Simulation summary

LaZnGa in Ima2 by PBEsol => DOS near EF (about ±0.2 eV) 0.477 states/eV per atom, isotropic shear modulus μ (Hill approximation) 42.42 GPa, aggregate Young's modulus Y (VRH) 103.9 GPa, structural energy difference relative to the Imm2 form 6.80 meV/atom, Poisson's ratio (Voigt–Reuss–Hill average) 0.225, polycrystalline longitudinal elastic wave velocity vl 4.128 km s⁻¹
Zn₄GeTeSe₄ in I4/m by PBEsol => DOS near EF (about ±0.2 eV) 0.162 states/eV per atom
CoAg₅ in Cmmm by r2SCAN+rVV10 (remark: not the ground state) => DOS near EF (about ±0.2 eV) 0.290 states/eV per atom, spin polarization around the Fermi energy -6.34 %, largest on-site spin moment 2.024 μB
Zr2Ru3NiSi2Ge in Amm2 by BEEF-vdW => DOS near EF (about ±0.2 eV) 0.668 states/eV per atom
alpha-WB in I41/amd by LDA => DOS near EF (about ±0.2 eV) 0.300 states/eV per atom
α-Sn in Fd-3m, +1.5% shear strain between [001] and [110] by PBEsol => DOS near EF (about ±0.2 eV) 0.074 states/eV per atom, strain energy per atom 0.493 meV/atom, shearing stress 0.340 GPa
Y₂Pt₅Si₂ in P4/mmm by WC (remark: doubtful) => DOS near EF (about ±0.2 eV) 0.372 states/eV per atom
Ni8N in Fm-3m, spins alternating (001) planes by TASK => DOS near EF (about ±0.2 eV) 1.347 states/eV per atom, spin polarization around the Fermi energy -60.47 %, largest on-site spin moment 0.842 μB
Cu2SnSe2Te in Imm2 by rev-vdW-DF2 => DOS near EF (about ±0.2 eV) 0.082 states/eV per atom
rock-salt HgTe in Fm-3m by SCAN => DOS near EF (about ±0.2 eV) 0.581 states/eV per atom, mean carrier speed at the Fermi energy 8.391 10⁵ m/s
ZrPd₂In in P4/mmm by HSE06 => DOS near EF (about ±0.2 eV) 0.423 states/eV per atom, mean carrier speed at the Fermi energy 4.587 10⁵ m/s, isotropic shear modulus μ (Hill approximation) 36.90 GPa, aggregate Young's modulus Y (VRH) 100.4 GPa, stiffness matrix element C11 167.1 GPa, stiffness matrix element C12 117.5 GPa
In₃GaAs₃P in P4/mmm, ε_biax = +2.4% in the (001) plane by r2SCAN => DOS near EF (about ±0.2 eV) 0.555 states/eV per atom, strain energy per atom 12.18 meV/atom, mean biaxial stress (tension positive) 3.605 GPa
Cu₃Ag₃Sn₂Bi₂ in Pm by HSE06 (remark: doubtful) => DOS near EF (about ±0.2 eV) 0.332 states/eV per atom
B2 PdAl, ε_biax = +0.8% in the (001) plane by GW (G0W0@PBEsol) => DOS near EF (about ±0.2 eV) 0.318 states/eV per atom, mean carrier speed at the Fermi energy 10.32 10⁵ m/s
SrCuSi₂ in Cmcm by LDA => DOS near EF (about ±0.2 eV) 0.350 states/eV per atom
ZrScC₄ in P6/mmm by LDA => DOS near EF (about ±0.2 eV) 0.274 states/eV per atom